Calculated properties

We ran r²SCAN+rVV10 with HSE06 band edges on HfSeS on WSSe and found that its Ec(HfSeS) - Ec(WSSe) is -1.39 eV.
We ran r²SCAN+rVV10 with HSE06 band edges on the HfNCl/MgAl2S4 vdW heterojunction and found that its Ec(HfNCl) - Ec(MgAl2S4) is -1.19 eV.
When PtSTe on WSSe is calculated with r²SCAN+rVV10 with HSE06 band edges, the Ec(PtSTe) - Ec(WSSe) is -0.430 eV.
We ran r²SCAN+rVV10 with HSE06 band edges on the TiNBr/WSeS vdW heterojunction and found that its Ec(TiNBr) - Ec(WSeS) is -1.34 eV.
When HfS3 on MoTeSe is calculated with r²SCAN+rVV10 with HSE06 band edges, the Ec(HfS3) - Ec(MoTeSe) is -0.426 eV.
We ran r²SCAN+rVV10 with HSE06 band edges on the PbFI/MoO3 vdW heterojunction (remark: unreliable, as it has next to no gap) and found that its Ec(PbFI) - Ec(MoO3) is 2.06 eV.
When the WS2/PtSSe vdW heterojunction is calculated with r²SCAN+rVV10 with HSE06 band edges, the Ec(WS2) - Ec(PtSSe) is 0.0917 eV.
We ran r²SCAN+rVV10 with HSE06 band edges on the ZrNBr/HgI2 vdW heterojunction and found that its Ec(ZrNBr) - Ec(HgI2) is -0.511 eV.
We ran r²SCAN+rVV10 with HSE06 band edges on the PtTeSe/MoSSe vdW heterojunction and found that its Ec(PtTeSe) - Ec(MoSSe) is -0.804 eV.
We ran r²SCAN+rVV10 with HSE06 band edges on the ZrSeS/WSi2N4 vdW heterojunction and found that its Ec(ZrSeS) - Ec(WSi2N4) is -1.95 eV.
When the ZrSeS/Mo0.25W0.75Se2 vdW heterojunction is calculated with r²SCAN+rVV10 with HSE06 band edges, the Ec(ZrSeS) - Ec(Mo0.25W0.75Se2) is -1.22 eV.
We ran r²SCAN+rVV10 with HSE06 band edges on ZrSe2 on Mo0.25W0.75Te2 (remark: unreliable, as it has next to no gap) and found that its Ec(ZrSe2) - Ec(Mo0.25W0.75Te2) is -1.16 eV.
When the ZrS3/antimonene vdW heterojunction is calculated with r²SCAN+rVV10 with HSE06 band edges, the Ec(ZrS3) - Ec(antimonene) is -1.08 eV.
When the SiH/BiITe vdW heterojunction is calculated with r²SCAN+rVV10 with HSE06 band edges, the Ec(SiH) - Ec(BiITe) is 1.95 eV.
When the ZrSSe/Mo0.5W0.5Se2 vdW heterojunction is calculated with r²SCAN+rVV10 with HSE06 band edges, the Ec(ZrSSe) - Ec(Mo0.5W0.5Se2) is -1.21 eV.
We ran r²SCAN+rVV10 with HSE06 band edges on the PtSeS/WTe2 vdW heterojunction (remark: unreliable, as it has next to no gap) and found that its Ec(PtSeS) - Ec(WTe2) is -0.815 eV.
We ran r²SCAN+rVV10 with HSE06 band edges on the WS2/PtTeS vdW heterojunction and found that its Ec(WS2) - Ec(PtTeS) is 1.42 eV.
When the PtS2/HfSe2 vdW heterojunction is calculated with r²SCAN+rVV10 with HSE06 band edges, the Ec(PtS2) - Ec(HfSe2) is 0.485 eV.
When the SnS/SnSe vdW heterojunction is calculated with r²SCAN+rVV10 with HSE06 band edges, the Ec(SnS) - Ec(SnSe) is 0.196 eV.
We ran r²SCAN+rVV10 with HSE06 band edges on the WSSe/PdSe2 vdW heterojunction and found that its Ec(WSSe) - Ec(PdSe2) is 0.357 eV.
When the WSSe/HfS2 vdW heterojunction is calculated with r²SCAN+rVV10 with HSE06 band edges, the Ec(WSSe) - Ec(HfS2) is 1.52 eV.
When Sb2Te3 on PdSe2 is calculated with r²SCAN+rVV10 with HSE06 band edges, the Ec(Sb2Te3) - Ec(PdSe2) is -0.825 eV.
We ran r²SCAN+rVV10 with HSE06 band edges on the HfS3/HfSeS vdW heterojunction and found that its Ec(HfS3) - Ec(HfSeS) is 0.0872 eV.
We ran r²SCAN+rVV10 with HSE06 band edges on the HfSeS/MoS2 vdW heterojunction and found that its Ec(HfSeS) - Ec(MoS2) is -0.548 eV.